r2SCAN meta-GGA gives trigonal Na2BaMgP2O8 (space group P-3m1) a formation energy of -2.80 eV per atom.
r2SCAN+rVV10 gives orthorhombic BaH4P2O4 (space group Ccce) a formation energy of -1.65 eV per atom. Experiment gives BaH4P2O4 (phase not stated) a formation enthalpy of -421.2 kcal/mol (298 K).
r2SCAN meta-GGA predicts that LaHPo (space group P-6m2) has a formation energy of -1.29 eV per atom.
r2SCAN meta-GGA gives monoclinic GaIn3Ca3 (space group C2/m) a formation energy of -0.55 eV per atom.
r2SCAN meta-GGA predicts that Ta6NbAl (space group Cmmm) has a formation energy of -0.07 eV per atom.
r2SCAN meta-GGA predicts that monoclinic ZnNaCsH4 (space group P21/m) has a formation energy of -0.29 eV per atom.
r2SCAN+U predicts that monoclinic Cu2Ag2F7 (space group Cm) has a formation energy of -1.50 eV per atom.
r2SCAN meta-GGA gives tetragonal MoGaScO6 (space group P42nm) a formation energy of -2.53 eV per atom.